First-principles data

Within LAK on r2SCAN geometries, an O atom (bonded to 1 In, 1 Ga and 2 Zn at 1.87 to 2.21 Å) in amorphous In-Ga-Zn oxide (In:Ga:Zn = 2:1:2) (defect-free, quenched sample 2) (remark: such values missed their lab check; a learned potential made the glass) is found to have an oxygen-17 quadrupolar coupling C_Q of 2.56 MHz.
Within LAK on r2SCAN geometries, an O atom (bonded to 2 In, 1 Ga and 1 Zn; 3.04 Å from the defect) at interstitial H (charge -1; as H on metal; nearest metals Zn at 1.8 Å, In at 1.9 Å, Zn at 3.0 Å, Zn at 3.1 Å and In at 3.2 Å) in amorphous multicomponent oxide with In, Ga and Zn cations in a mole ratio of 4:2:3 (remark: such values missed their lab check; a learned potential made the glass; usually not the lowest form at this charge) is found to have an oxygen-17 quadrupolar coupling C_Q of 2.44 MHz.
An O atom (bonded to 4 Zn; 3.31 Å from the defect) at an O vacancy holding two H (charge +2; as one H on metal and a hydroxyl; the missing O was bonded to 2 Ga and 1 Zn; nearest metals Ga at 1.8 Å, Ga at 1.9 Å, Zn at 2.3 Å, Zn at 2.7 Å and Zn at 3.6 Å) in amorphous oxide of Ga and Zn in the atomic ratio 1:2 was studied in HSE06 on r2SCAN geometries (remark: such values missed their lab check; a learned potential made the glass), where its oxygen-17 quadrupolar coupling C_Q equals 3.82 MHz.
An O atom (bonded to 3 In; 3.33 Å from the defect) at an O vacancy (charge +2; the missing O was bonded to 4 In; nearest metals In at 2.5 Å, In at 2.6 Å, In at 2.6 Å, In at 2.8 Å and In at 3.3 Å) in In2O3 (amorphous) was studied in HSE06 on r2SCAN geometries (remark: such values missed their lab check; a learned potential made the glass), where its oxygen-17 quadrupolar coupling C_Q equals 4.43 MHz.
An O atom (neighbours In at 2.05 Å (which has 5 O), In at 2.17 Å (5 O), In at 2.18 Å (6 O), In at 2.26 Å (6 O); 3.9 Å from the defect) at interstitial H (charge -1; as H on metal; nearest metals In at 1.8 Å, In at 1.9 Å, Ga at 3.1 Å, Ga at 3.3 Å and In at 3.3 Å) in amorphous multicomponent oxide with In, Ga and Zn cations in a mole ratio of 10:1:1 was studied in LAK on r2SCAN geometries (remark: such values missed their lab check; a learned potential made the glass; usually not the lowest form at this charge; includes a lasting rearrangement of the glass; the sign means little, as η is near 1), where its oxygen-17 quadrupolar coupling C_Q equals -1.74 MHz and its ηQ equals 0.90.
An O atom (bonded to 1 In, 1 Ga and 1 Zn; to 2 In and 1 Zn without the defect; 3.74 Å from the defect) at an O vacancy holding two H (charge +2; as one H on metal and a hydroxyl; the missing O was bonded to 1 In and 3 Zn; nearest metals In at 2.0 Å, Zn at 2.1 Å, Zn at 2.3 Å, Zn at 2.8 Å and Zn at 3.1 Å) in amorphous multicomponent oxide with In, Ga and Zn cations in a mole ratio of 3:1:1 was studied in LAK on r2SCAN geometries (remark: such values missed their lab check; a learned potential made the glass), where its oxygen-17 quadrupolar coupling C_Q equals -3.98 MHz.
Within DFT (r2SCAN), an O atom (bonded to 1 In, 1 Ga and 1 Zn; 3.45 Å from the defect) at interstitial H (charge -1; as H on metal; nearest metals Zn at 1.6 Å, Ga at 2.6 Å, Ga at 2.7 Å, Ga at 3.1 Å and Ga at 3.1 Å) in amorphous multicomponent oxide with In, Ga and Zn cations in a mole ratio of 2:3:1 (remark: such values missed their lab check; a learned potential made the glass; usually not the lowest form at this charge; the sign means little, as η is near 1) is found to have an oxygen-17 quadrupolar coupling C_Q of -4.65 MHz and a ηQ of 0.98.
Within LAK on r2SCAN geometries, an O atom (bonded to 1 Ga and 3 Zn; 3.51 Å from the defect) at an O vacancy (charge 0; the missing O was bonded to 2 In and 2 Zn; nearest metals In at 1.5 Å, Zn at 2.3 Å, In at 2.3 Å, Zn at 3.3 Å and Ga at 3.4 Å) in a-InGaZnO4 at a low density of 5.24 g/cm³ (remark: such values missed their lab check; a learned potential made the glass) is found to have an oxygen-17 quadrupolar coupling C_Q of -3.03 MHz.
Within LAK on r2SCAN geometries, an O atom (bonded to 4 Zn; 3.05 Å from the defect) at an O vacancy (charge +2; the missing O was bonded to 4 Zn; nearest metals Zn at 2.1 Å, Zn at 2.3 Å, Zn at 2.3 Å, Zn at 2.4 Å and Zn at 2.9 Å) in amorphous oxide of Ga and Zn in the atomic ratio 1:5 (remark: such values missed their lab check; a learned potential made the glass) is found to have an oxygen-17 quadrupolar coupling C_Q of 1.77 MHz.
An O atom (bonded to 3 Ga; 3.26 Å from the defect) at an O vacancy (charge +2; the missing O was bonded to 3 Ga; nearest metals Ga at 2.4 Å, Ga at 2.4 Å, Ga at 3.0 Å, Ga at 3.2 Å and Ga at 3.5 Å) in Ga2O3 (amorphous) was studied in DFT (r2SCAN) (remark: such values missed their lab check; a learned potential made the glass; includes a lasting rearrangement of the glass), where its oxygen-17 quadrupolar coupling C_Q equals 4.25 MHz and its ηQ equals 0.73.
Within HSE06 on r2SCAN geometries, an O atom (bonded to 4 In; 2.60 Å from the defect) at an O vacancy (charge +2; the missing O was bonded to 3 In and 1 Zn; nearest metals Zn at 1.9 Å, In at 2.3 Å, In at 2.6 Å, In at 2.7 Å and In at 3.2 Å) in amorphous oxide of In and Zn in the atomic ratio 2:1 (remark: such values missed their lab check; a learned potential made the glass) is found to have an oxygen-17 quadrupolar coupling C_Q of 4.37 MHz.
An O atom (bonded to 2 In, 1 Ga and 1 Zn; 3.77 Å from the defect) at an O vacancy holding one H (charge +1; as H on metal; the missing O was bonded to 2 In and 2 Ga; nearest metals Ga at 2.1 Å, In at 2.2 Å, In at 2.2 Å, Ga at 2.4 Å and In at 3.5 Å) in amorphous In-Ga-Zn oxide (In:Ga:Zn = 3:2:1) was studied in HSE06 on r2SCAN geometries (remark: such values missed their lab check; a learned potential made the glass), where its oxygen-17 quadrupolar coupling C_Q equals 2.18 MHz.
An O atom (bonded to 2 In, 1 Ga and 1 Zn; to 1 In, 1 Ga and 1 Zn without the defect; 3.57 Å from the defect) at an O vacancy holding one H (charge -1; as H on metal; the missing O was bonded to 2 In and 2 Zn; nearest metals Zn at 1.5 Å, Zn at 2.1 Å, In at 2.5 Å, In at 2.5 Å and In at 2.9 Å) in amorphous In-Ga-Zn oxide (In:Ga:Zn = 2:1:1) was studied in DFT (r2SCAN) (remark: such values missed their lab check; a learned potential made the glass; it may ionize in a larger cell; metals trap two of the electrons, and in HSE06 such forms are almost never as stable as charge +1; includes a lasting rearrangement of the glass), where its oxygen-17 quadrupolar coupling C_Q equals -3.02 MHz and its ηQ equals 0.76.
Within r2SCAN with semicore states, an O atom (bonded to 4 Zn at 1.92 to 1.97 Å) in amorphous oxide of In and Zn in the atomic ratio 1:3 (defect-free quenched configuration #3) (remark: such values missed their lab check; a learned potential made the glass) is found to have an oxygen-17 quadrupolar coupling C_Q of 1.25 MHz.
An O atom (bonded to 2 In and 2 Zn; 3.80 Å from the defect) at an O vacancy holding two H (charge 0; as two H on metals; the missing O was bonded to 1 In and 3 Zn; nearest metals Zn at 1.9 Å, Zn at 1.9 Å, In at 2.1 Å, Zn at 2.2 Å and In at 3.6 Å) in amorphous multicomponent oxide with In, Ga and Zn cations in a mole ratio of 5:1:6 was studied in DFT (r2SCAN) (remark: such values missed their lab check; a learned potential made the glass), where its oxygen-17 quadrupolar coupling C_Q equals -3.27 MHz and its ηQ equals 0.10.
An O atom (bonded to 2 In and 1 Ga; 3.91 Å from the defect) at interstitial H (charge +1; as a hydroxyl; nearest metals Ga at 2.4 Å, In at 2.7 Å, In at 2.8 Å, Ga at 3.1 Å and Ga at 3.3 Å) in amorphous oxide of In and Ga in the atomic ratio 1:1 was studied in HSE06 on r2SCAN geometries (remark: such values missed their lab check; a learned potential made the glass), where its oxygen-17 quadrupolar coupling C_Q equals 5.16 MHz.
Within HSE06 on r2SCAN geometries, an O atom (bonded to 1 In, 1 Ga and 2 Zn; 3.00 Å from the defect) at an O vacancy holding two H (charge +2; as one H on metal and a hydroxyl; the missing O was bonded to 2 In and 1 Zn; nearest metals In at 2.0 Å, In at 2.1 Å, Zn at 2.3 Å, In at 3.2 Å and Zn at 3.3 Å) in amorphous multicomponent oxide with In, Ga and Zn cations in a mole ratio of 5:1:3 (remark: such values missed their lab check; a learned potential made the glass) is found to have an oxygen-17 quadrupolar coupling C_Q of -1.92 MHz.
Within DFT (r2SCAN), an O atom (bonded to 2 In and 2 Ga; 2.66 Å from the defect) at interstitial H (charge -1; as H on metal; nearest metals Ga at 1.7 Å, In at 2.3 Å, Ga at 2.5 Å, In at 2.8 Å and In at 3.1 Å) in amorphous In-Ga oxide (In:Ga = 1:5) (remark: such values missed their lab check; a learned potential made the glass; usually not the lowest form at this charge) is found to have an oxygen-17 quadrupolar coupling C_Q of -2.36 MHz and a ηQ of 0.48.
Within HSE06 on r2SCAN geometries, an O atom (bonded to 2 In and 1 Ga at 1.81 to 2.24 Å) in amorphous multicomponent oxide with In, Ga and Zn cations in a mole ratio of 1:3:2 (defect-free quenched configuration #4) (remark: such values missed their lab check; a learned potential made the glass) is found to have an oxygen-17 quadrupolar coupling C_Q of 4.66 MHz.
Within LAK on r2SCAN geometries, an O atom (bonded to 1 In and 3 Zn; 3.31 Å from the defect) at an O vacancy holding one H (charge +1; as H on metal; the missing O was bonded to 4 Zn; nearest metals Zn at 2.0 Å, Zn at 2.0 Å, Zn at 2.0 Å, Zn at 3.0 Å and Zn at 3.4 Å) in amorphous multicomponent oxide with In, Ga and Zn cations in a mole ratio of 1:1:4 (remark: such values missed their lab check; a learned potential made the glass) is found to have an oxygen-17 quadrupolar coupling C_Q of -1.58 MHz.
Within DFT (r2SCAN), an O atom (bonded to 2 In and 2 Zn; 3.82 Å from the defect) at interstitial H (charge -1; as a hydroxyl; nearest metals Zn at 2.5 Å, Zn at 2.5 Å, Zn at 2.6 Å, Ga at 2.7 Å and In at 2.8 Å) in amorphous multicomponent oxide with In, Ga and Zn cations in a mole ratio of 1:1:2 (remark: such values missed their lab check; a learned potential made the glass; metals trap two of the electrons, and in HSE06 such forms are almost never as stable as charge +1; includes a lasting rearrangement of the glass) is found to have an oxygen-17 quadrupolar coupling C_Q of -2.24 MHz and a ηQ of 0.71.
An O atom (bonded to 2 In and 1 Ga at 1.86 to 2.21 Å) in amorphous oxide of In and Ga in the atomic ratio 1:2 (defect-free quenched configuration #2) was studied in HSE06 on r2SCAN geometries (remark: such values missed their lab check; a learned potential made the glass; the sign means little, as η is near 1), where its oxygen-17 quadrupolar coupling C_Q equals 6.16 MHz.
An O atom (bonded to 1 In and 2 Ga; 3.35 Å from the defect) at an O vacancy (charge +2; the missing O was bonded to 3 Ga; nearest metals Ga at 2.5 Å, Ga at 2.7 Å, Ga at 3.3 Å, Zn at 3.3 Å and Zn at 3.4 Å) in amorphous multicomponent oxide with In, Ga and Zn cations in a mole ratio of 1:2:1 was studied in DFT (r2SCAN) (remark: such values missed their lab check; a learned potential made the glass; includes a lasting rearrangement of the glass), where its oxygen-17 quadrupolar coupling C_Q equals 4.56 MHz and its ηQ equals 0.23.
Within HSE06 on r2SCAN geometries, an O atom (bonded to 2 In and 1 Ga; 2.76 Å from the defect) at interstitial H (charge -1; as H on metal; nearest metals In at 1.9 Å, In at 2.0 Å, In at 3.2 Å, In at 3.4 Å and In at 3.5 Å) in amorphous In-Ga oxide (In:Ga = 3:1) (remark: such values missed their lab check; a learned potential made the glass; usually not the lowest form at this charge) is found to have an oxygen-17 quadrupolar coupling C_Q of 6.34 MHz.